Calculated properties

wurtzite-type GaN with calcium substituted on 25% and niobium on 12.5% of the cation sites, stress-free, one quasi-random Ga30Ca12Nb6N48 cell, lowest unconstrained path found for polarization reversal in 48 formula units by HSE06 on r2SCAN+rVV10 geometries -> calculated band gap (at the transition state) 2.28 eV
Al,Ta co-doped antipolar orthorhombic Pbca ZrO2 with 6.25% Al and 6.25% Ta on the cation sites, clamped to the polar phase's (001) plane at +2% biaxial strain, in its own lowest orientation, one quasi-random Zr28Al2Ta2O64 cell by HSE06 on r2SCAN+rVV10 geometries (remark: not checked against measurements) -> calculated band gap (counting any defect levels) 5.05 eV
Zn-doped zinc-blende BeO (50% of cations replaced), stress-free, one quasi-random Be24Zn24O48 cell by HSE06 on r2SCAN+rVV10 geometries (remark: this method missed its lab check) -> calculated band gap (counting any defect levels) 4.28 eV
an α-In2Se3-type monolayer of In2Se2Te (Se-In-Te-In-Se from the bottom), relaxed from a polar start, fourfold metal below and sixfold above by LDA (remark: not checked against measurements; rough, as the gap is nearly or fully closed; another form is lower than the polar one) -> calculated band gap 0.00 eV
ZB GaN containing 12.5% zinc and 12.5% germanium (cation basis), stress-free, one quasi-random Ga36Zn6Ge6N48 cell by LDA (remark: the same calculation in HSE06 missed its lab check) -> calculated band gap (counting any defect levels) 1.32 eV
vacancy-compensated Sc-doped Pca2₁ ZrO2, Sc on 12.5% of cation sites and vacancies on 3.12% of O sites, (001) film at -2% biaxial strain, one quasi-random Zr28Sc4O62 cell by HSE06 on r2SCAN+rVV10 geometries (remark: not checked against measurements; the polar phase is strongly distorted) -> calculated band gap (counting any defect levels) 5.27 eV
Gd:HfO2 in the antipolar Pbca phase, 6.25 cation% Gd, with compensating V_O on 1.56% of O sites, clamped to the polar phase's (111) plane at -3% biaxial strain, in its own lowest orientation, one quasi-random Hf30Gd2O63 cell by HSE06 on r2SCAN+rVV10 geometries (remark: not checked against measurements; 4f levels left out) -> calculated band gap (counting any defect levels) 5.58 eV
vacancy-compensated Nd-doped Pca2₁ HfO2, Nd on 6.25% of cation sites and vacancies on 1.56% of O sites, clamped to the polar phase's (111) plane at -2% biaxial strain, in its own lowest orientation, one quasi-random Hf30Nd2O63 cell by LDA (remark: not checked against measurements; 4f levels left out) -> calculated band gap (counting any defect levels) 3.69 eV